Q: What does PET-MAD-S 1.6 (machine-learned potential) give for a neutral Ti self-interstitial in NbTi3O8 [Pmm2] (24-atom simulation cell, with respect to the elemental phases)?
A: The energy of formation is 1.30 eV.

Q: What does r2SCAN give for Ru substituting for Ir in A15 V3Ir [Pm-3n] (1 in 8)?
A: The D(E) averaged from about 0.4 eV below to about 0.4 eV above E_F is 0.701 states/eV per atom.

Task: estimate the r2SCAN+SOC result for Sn-site In in YZnSn [P6_3/mmc] (on 1 of 12 sublattice sites) (remark: doubtful: it includes the strain energy of another functional's geometry).
Answer: energy of substitution 0.34 eV

Task: estimate the r2SCAN result for a neutral Hg self-interstitial in BeHgS2 [R3m] (28-atom simulation cell, with respect to the elemental phases).
Answer: energy of formation 2.61 eV

Q: What does r2SCAN give for V substituting for Nb in LiNbO2 [P63/mmc] (1 in 8)?
A: The length of lattice vector a is 2.883 Å, the lattice parameter c is 10.39 Å, the mean dopant–neighbour distance over the 6 closest atoms is 2.080 Å and the atomic volume change ΔΩ/Ω_0 is -1.740 %.

Task: estimate the PBEsol result for the (010) surface of AuSn4Sb [C2/c] (8.7 Å film).
Answer: average nearest-neighbour interatomic distance 2.932 Å, film thickness measured between the outermost atomic centers 6.361 Å and minimum interatomic distance 2.877 Å

Q: What does HSE06 give for a sheet of Mn2NiO8 [P-3] (layer number N = 1)?
A: The E_vac − E_VBM is 8.89 eV.

Q: What does LDA+SOC give for the (110) surface of Mn3FeNi2 [P4/mmm] (4.0 Å film)?
A: The D(E) averaged from about 0.2 eV below to about 0.2 eV above E_F is 1.014 states/eV per atom, the highest spin moment of any atom is 3.520 Bohr magnetons and the max. abs. orbital moment on a single atom is 0.048 Bohr magnetons.

Q: What does PBEsol give for neutral C in an interstitial position in SrMg2In9 [P4/mmm] (24-atom simulation cell, with respect to the elemental phases)?
A: The energy of formation is 2.38 eV.

Q: What does r2SCAN give for SrAgCrTe3(010) [P2_1/m] (4.2 Å thick layer)?
A: The calculated band gap is 0.00 eV.

Q: What does HSE06 give for RaSr2F6(100) [I4/mmm] (8.4 Å thick layer)?
A: The electron affinity χ is 0.79 eV.

Task: estimate the r2SCAN result for ThIrBi [F-43m].
Answer: ΔH_f -0.86 eV/atom